Calculated properties

With r2SCAN, we obtain for orthorhombic Mn2CoCs2S4 in #21 a maximum on-site magnetic moment of 4.09 μ_B, a magnetisation μ_0M of 0.00 T and a min(E_non-FM) − E_FM of -209 meV per magnetic atom. With r2SCAN+U, we obtain for tetragonal CrRb2F4 in #139 a maximum on-site magnetic moment of 3.16 μ_B, a magnetisation μ_0M of 0.00 T and a min(E_non-FM) − E_FM of -3 meV per magnetic atom. Calculations on BaRh2Bi2 in I4/mmm with r2SCAN+rVV10 (remark: the magnetic order is undecided) yield a maximum on-site magnetic moment of 0.38 μ_B, a magnetisation μ_0M of 0.08 T, an abs((N_↑ − N_↓)/(N_↑ + N_↓)) at E_F of 14 % and a min(E_non-FM) − E_FM of 1 meV per magnetic atom. Calculations on tetragonal MnCs3O4 in #121 with PBE yield a maximum on-site magnetic moment of 1.38 μ_B, a magnetisation μ_0M of 0.00 T and a min(E_non-FM) − E_FM of -1 meV per magnetic atom.